crystal & case & functional & remark & result \\
\hline
TiN(111), with a full layer of O in the places of the next N, and H on one O in three & reaction O-H* + MoOF4 → O-MoF4(OH)*, 0.93 nm² cell & optB88-vdW//r2SCAN+rVV10 & r2SCAN+rVV10 missed its lab check on barriers & energy of the transition state with respect to the separated reactants -1.11 eV \\
a-SiO2 & reaction Si-O + HBr → Si-Br + H-O of one molecule with one Si-O bond, single typical site: bond length 1.62 Å, Si under attack with 4 O neighbors, departing O with 2 Si neighbors and a bond angle of 128° & r2SCAN+rVV10 & barely checked against measurements; a learned potential made the glass; probably about 0.2 eV too low, to judge by coupled cluster on molecules & barrier height ΔE‡ relative to the infinitely separated molecule and glass 1.57 eV; E_TS − E(lowest state of the molecule beside the bond) 0.95 eV \\
a-Al2O3 with an OH site density of 7.2 sites/nm² & reaction O-H* + MoO2Br2 → O-MoO2Br* + HBr at a full inhibitor layer of aniline (bound by aniline + OH* → C6H6N* + H2O; 4.5 per nm²), less one molecule per cell,, slab cell with a surface area of 1.11 nm² & HSE06-D3(BJ)//r2SCAN+rVV10 & not checked against measurements; from a constrained structure, not a true saddle; one patch of a glass that a learned potential made; the products lie above the transition state; the slab has a lower form & energy of the transition state with respect to the separated reactants 0.25 eV; change in transition-state energy due to the inhibitor (inhibited − uninhibited, most favorable site on each) 1.41 eV \\
clean Ru(0001) & reaction RuCp2 → C10H9Ru* + H* (by C-H scission; RuCp2 = bis(cyclopentadienyl)ruthenium) at a full inhibitor layer of (dimethylamino)trimethylsilane (bound by SiMe3(NMe2) → SiC5H14N* + ½ H2; 1.9 per nm²), less one molecule per cell,, slab cell with a surface area of 1.57 nm² & optB88-vdW//r2SCAN+rVV10 & not checked against measurements; other bonds change too; the inhibitors move aside, over an unknown barrier & energy of the transition state with respect to the separated reactants -1.46 eV; change in transition-state energy due to the inhibitor (inhibited − uninhibited, most favorable site on each) 0.10 eV; reaction energy from the separated reactants to the adsorbed products -1.90 eV \\
clean W(110) & reaction Ru(EtCp)(NC4H4) → C11H12NRu* + H* (by C-H scission; Ru(EtCp)(NC4H4) = (ethylcyclopentadienyl)(pyrrolyl)ruthenium), slab cell with a surface area of 1.13 nm² & rev-vdW-DF2//r2SCAN+rVV10 & r2SCAN+rVV10 missed its lab check on barriers & energy of the transition state with respect to the separated reactants -3.67 eV \\
amorphous Si3N4 with 4.3 NH2 and 4.3 NH per 100 Å² of surface & reaction [C7H5O2]* + MoCl5 → Cl* + [C7H5O2]MoCl4 at a full inhibitor layer of benzoic acid (bound by PhCOOH + NH2* → C7H5O2* + NH3; 4.3 per nm²), less one molecule per cell,, slab cell with a surface area of 1.16 nm² & r2SCAN+rVV10 & not checked against measurements; its edge-sharing tetrahedra may be unusually reactive; one patch of a glass that a learned potential made; the slab has a lower form & energy of the transition state with respect to the separated reactants 1.54 eV; energy barrier with respect to the adsorbed state 2.22 eV; reaction energy from the separated reactants to the adsorbed products -0.29 eV; reaction energy including product desorption, relative to the separated reactants 0.17 eV \\
a-HfO2 with an OH site density of 6.7 sites/nm² & reaction O-H* + Hf(NMe2)4 → O-Hf(NMe2)3* + HNMe2 (Hf(NMe2)4 = tetrakis(dimethylamido)hafnium) at a full inhibitor layer of ethanethiol (bound by EtSH + OH* → C2H5S* + H2O; 3.3 per nm²), less one molecule per cell,, slab cell with a surface area of 1.19 nm² & rev-vdW-DF2//r2SCAN+rVV10 & not checked against measurements; an unconfirmed saddle; one patch of a glass that a learned potential made & energy of the transition state with respect to the separated reactants -1.19 eV; change in transition-state energy due to the inhibitor (inhibited − uninhibited, most favorable site on each) 0.48 eV \\
m-ZrO2(-111) hydroxylated with 4.5 bridging OH nm⁻² & reaction O-H* + Ru(tmm)(CO)3 → O-Ru(CO)3(tmm·H)* (Ru(tmm)(CO)3 = tricarbonyl(trimethylenemethane)ruthenium) at a full inhibitor layer of trimethoxy(propyl)silane (bound by Si(nPr)(OMe)3 + H* → SiC5H13O2* + CH4O; 2.3 per nm²), less one molecule per cell,, slab cell with a surface area of 1.33 nm² & optB88-vdW//r2SCAN+rVV10 & not checked against measurements; from a constrained structure, not a true saddle; the true top may be higher & energy of the transition state with respect to the separated reactants -0.17 eV; energy barrier with respect to the adsorbed state 1.07 eV; change in transition-state energy due to the inhibitor (inhibited − uninhibited, most favorable site on each) -0.29 eV \\
clean Cu(111) & reaction AlMe2(OiPr) → C5H12AlO* + H* (by C-H scission; AlMe2(OiPr) = isopropoxodimethylaluminium) at a full inhibitor layer of acetic acid (bound by AcOH → C2H3O2* + ½ H2; 6.7 per nm²), slab cell with a surface area of 1.48 nm² & optB88-vdW//r2SCAN+rVV10 & not checked against measurements; the inhibitors move aside, over an unknown barrier & energy of the transition state with respect to the separated reactants 1.28 eV; energy barrier with respect to the adsorbed state 1.94 eV; change in transition-state energy due to the inhibitor (inhibited − uninhibited, most favorable site on each) 1.72 eV; reaction energy from the separated reactants to the adsorbed products 0.59 eV \\